Computed values

According to RPBE//rev-vdW-DF2, the reaction Rh(EtCp)(cod)* → Rh(cod)* + (EtCp)* on Rh(211) precovered with 1.1 (EtCp) per nm² (1.78 nm² cell, cod: 1,5-cyclooctadiene) has a transition-state energy referenced to the vapour-phase reactant of 1.50 eV.

At the optB88-vdW//rev-vdW-DF2 level, the reaction N2H4* → NH2NH* + H* on Ir(211) precovered with 1.6 (Cp) per nm² (1.82 nm² cell) (remark: the same calculation in rev-vdW-DF2 missed its lab check on clean surfaces' barriers; any barrier to entering the layer is left out) shows a transition-state energy referenced to the vapour-phase reactant of -0.98 eV.

At the r2SCAN+rVV10//rev-vdW-DF2 level, (CH₃)₃CNH₂* → CH₃C(CH₂)(CH₃)NH₂* + H* on Ru(0001) with 1.9 chd per nm² (1.59 nm² cell, chd: 1,3-cyclohexadiene) (remark: the same calculation in rev-vdW-DF2 missed its lab check on clean surfaces' barriers; any barrier to entering the layer is left out) shows a transition-state energy referenced to the vapour-phase reactant of -0.56 eV.

At the rev-vdW-DF2 level, CH₃CH₂I* → CH₂CH₂I* + H* on Mo(110) precovered with 5.3 I/nm² (A = 1.12 nm²) (remark: this method missed its lab check on clean surfaces' barriers; the barrier may be too high, as the path starts above the reactants' lowest state; any barrier to entering the layer is left out; the saddle is mainly another motion than the bond's breaking; further bonds break past the saddle) shows a transition-state energy referenced to the vapour-phase reactant of -0.22 eV.